Calculated properties

Pd1 Rh4 Ta5 (space group P4/mmm, no. 123); DFT-r2SCAN; wavelength of the reflectance dip 660 nm; dip reflectance 53 %
C1 Sn1 V2 (space group R-3m, no. 166); DFT-r2SCAN; wavelength of the reflectance dip 420 nm; dip reflectance 44 %
Au2 La3 Pd3 (space group P-62m, no. 189); DFT-r2SCAN; wavelength of the reflectance dip 560 nm; dip reflectance 38 %
Sr3Ni2Cu2Sb4 (space group P-3m1); r2SCAN+rVV10; wavelength of the reflectance dip 700 nm; dip reflectance 27 %
Ba1 P1 Rh2 Sn1 (space group I4mm, no. 107); DFT-r2SCAN; wavelength of the reflectance dip 460 nm; dip reflectance 38 %
SrMgPt (space group Pnma); DFT-r2SCAN; wavelength of the reflectance dip 420 nm; dip reflectance 42 %
Cu2 In1 La1 Sn1 (space group P4/nmm, no. 129); DFT-r2SCAN; wavelength of the reflectance dip 400 nm; dip reflectance 43 %
Mg1 Pt1 Rh1 Ti1 (space group F-43m, no. 216); DFT-r2SCAN; wavelength of the reflectance dip 420 nm; dip reflectance 45 %
Hf2Ni2Pd2InAl (space group P-4m2); DFT-r2SCAN; wavelength of the reflectance dip 500 nm; dip reflectance 38 %
Al1 Li2 Pt2 Zn3 (space group P-4m2, no. 115); DFT-r2SCAN; wavelength of the reflectance dip 390 nm; dip reflectance 32 %
Au2 Ga1 Y1 (space group R-3m, no. 166); DFT-r2SCAN; wavelength of the reflectance dip 460 nm; dip reflectance 35 %
dichromium boride (space group Pnma, no. 62); DFT-r2SCAN; wavelength of the reflectance dip 530 nm; dip reflectance 53 %
La3 Pd3 Te4 (space group I-43d, no. 220); r2SCAN+rVV10; wavelength of the reflectance dip 490 nm; dip reflectance 36 %
ordered LaGa3.5Al0.5 (space group P-4m2, no. 115); DFT-r2SCAN; wavelength of the reflectance dip 510 nm; dip reflectance 61 %
Bi1 Sr1 (space group P63/mmc, no. 194); r2SCAN+rVV10; wavelength of the reflectance dip 620 nm; dip reflectance 33 %
Hf2 Mn1 Rh1 (space group P4/mmm, no. 123); DFT-r2SCAN; wavelength of the reflectance dip 630 nm; dip reflectance 50 %
Cu1 Ga2 Pd4 Sc1 (space group P4/mmm, no. 123); DFT-r2SCAN; wavelength of the reflectance dip 690 nm; dip reflectance 43 %
Se4 Sn1 Ti1 (space group C2/m, no. 12); r2SCAN+rVV10; wavelength of the reflectance dip 560 nm; dip reflectance 29 %
Rh1 Ru1 Sn4 (space group I4/mcm, no. 140); DFT-r2SCAN; wavelength of the reflectance dip 520 nm; dip reflectance 42 %
Ca1 Cu1 Ge3 (space group I4mm, no. 107); DFT-r2SCAN; wavelength of the reflectance dip 570 nm; dip reflectance 54 %
Ce1 Mg2 Si2 (space group P4/mmm, no. 123); DFT-r2SCAN; wavelength of the reflectance dip 610 nm; dip reflectance 48 %
Ac1 Ag4 Cd2 (space group I4/mmm, no. 139); DFT-r2SCAN; wavelength of the reflectance dip 500 nm; dip reflectance 52 %
MgNi3B (space group Pm-3m); DFT-r2SCAN; wavelength of the reflectance dip 430 nm; dip reflectance 41 %
BaMg2Ir2 (space group I4/mmm); DFT-r2SCAN; wavelength of the reflectance dip 460 nm; dip reflectance 53 %
BaGa (space group Pnma); DFT-r2SCAN; wavelength of the reflectance dip 720 nm; dip reflectance 45 %
S1 Se3 Ti3 (space group P63/m, no. 176); DFT-r2SCAN; wavelength of the reflectance dip 390 nm; dip reflectance 24 %
Pd2AuAl2 (space group P4/mbm); DFT-r2SCAN; wavelength of the reflectance dip 670 nm; dip reflectance 41 %
ordered Hf0.25Ti0.75N (space group Cmmm, no. 65); DFT-r2SCAN; wavelength of the reflectance dip 410 nm; dip reflectance 10 %
iridium disulfide (space group C2/m, no. 12); DFT-r2SCAN; wavelength of the reflectance dip 670 nm; dip reflectance 37 %
Ga1 Ir1 La2 (space group P21/m, no. 11); DFT-r2SCAN; wavelength of the reflectance dip 490 nm; dip reflectance 42 %
Pd1 Te1 Y2 (space group R3m, no. 160); r2SCAN+rVV10; wavelength of the reflectance dip 540 nm; dip reflectance 22 %
Ga3 Pt1 Sr2 Zn4 (space group P-4m2, no. 115); DFT-r2SCAN; wavelength of the reflectance dip 650 nm; dip reflectance 61 %